orthorhombic Ca2 F1 P1 [Pmmn] (+1% (001) biaxial strain) was studied in PBEsol+D3 (remark: without LO-TO splitting), where its highest Γ-point phonon frequency equals 351 1/cm. Within MS2, SrRuNiSi2 [I-4m2] is found to have a density of states within about 0.2 eV of the Fermi energy of 0.327 states/eV per atom. Within DFT-HSE06, rhombohedral F2 K1 Tl1 [R-3m] is found to have a volumetric mass density of 5.578 g cm⁻³, a mean nearest-neighbour distance of 2.729 Å, a lattice constant a of 3.872 Å, a lattice parameter c of 19.36 Å and an average nearest-neighbor distance at the 6-coordinate Tl site of 2.816 Å. CsBrCl2 [P63/mmc] was studied in DFT-PBEsol, where its static εr equals 5.5. Within DD-RSH-CAM, tetragonal Ba4 Cd1 Te5 [I4/mmm] is found to have a theoretical direct gap Eg,dir of 1.829 eV. Hf2ZrInC [P4/mmm] (on the lattice of Hf2TiInC) was studied in DFT (LDA), where its density of states within about 0.2 eV of the Fermi energy equals 0.500 states/eV per atom. trigonal F6 Li1 Rb1 Zn1 [P312] (uniaxially strained by -1.5% along [0001]) was studied in DFT-r2SCAN (remark: without LO-TO splitting), where its highest Γ-point phonon frequency equals 491 1/cm. Within DFT-r2SCAN, rhombohedral Al5 N2 P3 [R3m] is found to have a lowest zone-center optical phonon frequency (negative if imaginary) of 79.44 1/cm. trigonal Ag1 Cl6 Sn1 Tl1 [P312] was studied in DFT-PBEsol, where its mean high-frequency relative permittivity equals 3.726 and its n∞ (orientational average) equals 1.930. Within DFT-PBEsol, monoclinic Ga4 P1 Sb3 [Cm] (-0.8% (001) biaxial strain) (remark: without LO-TO splitting) is found to have a highest Γ-point phonon frequency of 322 1/cm. As measured, SnS (orthorhombic, Pnma) at ambient pressure has a Debye temperature of 270 K (80 K). α-SnS [Pnma] (at 3 GPa) was studied in DFT-PBEsol, where its Debye characteristic temperature from elastic data equals 280.7 K. orthorhombic N1 Sc1 V2 [Cmmm] was studied in DFT-PBEsol, where its formation energy per atom equals -0.82 eV atom⁻¹. Within MN15-L, orthorhombic Mo9 Nb1 W2 [Immm] (+1.5% (010) biaxial strain) is found to have a density of states within about 0.4 eV of the Fermi energy of 0.588 states/eV per atom. hexagonal Ru3 Ta1 [P63/mmc] was studied in vdW-DF3-opt1, where its density of states within about 0.2 eV of the Fermi energy equals 1.255 states/eV per atom. chalcostibite CuSbS2 (uniaxially strained by -1.6% along [010]) was studied in DFT-PBEsol, where its lowest zone-center optical phonon frequency (negative if imaginary) equals 31.65 1/cm. Within DFT-HSE06, tetragonal Cu1 In5 [P4/mmm] is found to have a density of states within about 0.2 eV of the Fermi energy of 0.382 states/eV per atom.